Simulation summary

Crystal & System & Method & Remark & Result \\
\hline
cyclo[C(O)CCHCHCHCH](ads) + O(ads) → cyclo[C(O)CCCHCHCH](ads) + OH(ads) on Ir(100) & - & rev-vdW-DF2 & the barrier may be too low, as DFT didn't follow the whole path & C-H distance in the transition state (breaking bond) 1.60 Å; H-O distance in the transition state (forming bond) 1.08 Å; magnitude of the transition state's imaginary frequency (rigid slab) 212 cm-1; net Bader charge on the adsorbate in the transition state -1.16 e; zero-point correction to the forward barrier -0.10 eV \\
CHNH₂(a) → CNH₂(a) + H(a) on RuAl(110)-Al/Ru & - & rev-vdW-DF2 & - & C-H distance in the transition state (breaking bond) 1.20 Å; magnitude of the transition state's imaginary frequency (rigid slab) 133 cm-1; net Bader charge on the adsorbate in the transition state -0.47 e; zero-point correction to the forward barrier -0.08 eV \\
CHCHCH* → CHCHC* + H* on θ-CuAl₂(101) (Al/Cu-terminated) & - & rev-vdW-DF2 & the surface itself rearranges & C-H distance in the transition state (breaking bond) 1.61 Å; magnitude of the transition state's imaginary frequency (rigid slab) 1112 cm-1; net Bader charge on the adsorbate in the transition state -2.68 e; zero-point correction to the forward barrier -0.20 eV \\
reaction Rh(MeCp)(chd)* → Rh(cyclo[CH2CHCHCHCHCH])(MeCp)* + H* on Rh(111) precovered with 10.2 H per nm² & 1.57 nm² cell, chd: 1,3-cyclohexadiene & rev-vdW-DF2 & - & C-H distance in the transition state (breaking bond) 1.52 Å; magnitude of the transition state's imaginary frequency (rigid slab) 876 cm-1; net Bader charge on the adsorbate in the transition state 0.21 e; zero-point correction to the forward barrier -0.15 eV \\